PET-MAD-S 1.6 (machine-learned potential) gives tetragonal BaAu2GaGe (space group No. 119) a heat of formation of -0.58 eV atom⁻¹. DFT (LDA) predicts that In4SnSb (space group P4mm) has a heat of formation of 0.03 eV atom⁻¹. DFT-PBEsol predicts that cubic CaCdCu4 (space group No. 216) has a heat of formation of -0.14 eV atom⁻¹. DFT-r2SCAN predicts that In2Al4P3Sb3 (space group P3m1) has a heat of formation of -0.37 eV atom⁻¹. DFT-r2SCAN predicts that monoclinic Ba2ReH7 (space group No. 8) has a heat of formation of -0.51 eV atom⁻¹. DFT-PBEsol gives monoclinic Na2Cu2ZrSe4 (space group No. 12) a heat of formation of -0.93 eV atom⁻¹. DFT-r2SCAN predicts that monoclinic ordered Cs0.75Rb0.25Te (space group No. 6) has a heat of formation of -1.07 eV atom⁻¹. DFT-r2SCAN predicts that monoclinic MgZn3Se2Te2 (space group No. 5) has a heat of formation of -0.82 eV atom⁻¹. DFT-r2SCAN predicts that trigonal Co2Al3 (space group No. 164) has a heat of formation of -0.37 eV atom⁻¹. DFT-HSE06 predicts that tetragonal Ag2HfZn3 (space group No. 123) (remark: doubtful: it includes the strain energy of another functional's geometry) has a heat of formation of -0.09 eV atom⁻¹. DFT-r2SCAN predicts that tetragonal SrCaMo2O8 (space group No. 82) has a heat of formation of -2.80 eV atom⁻¹. WC gives orthorhombic Ti3MoC3N (space group No. 38) (remark: doubtful: it includes the strain energy of another functional's geometry) a heat of formation of -1.08 eV atom⁻¹. DFT-HSE06 predicts that rhombohedral LiMg3Zn6Al2 (space group No. 160) has a heat of formation of -0.10 eV atom⁻¹. DFT-HSE06 gives orthorhombic Y3Ag2 (space group No. 65) a heat of formation of -0.21 eV atom⁻¹. BLYP predicts that LaYS3 (space group Cmcm) has a heat of formation of -2.25 eV atom⁻¹. DFT-r2SCAN predicts that monoclinic In3GaAsSb3 (space group No. 6) has a heat of formation of -0.24 eV atom⁻¹.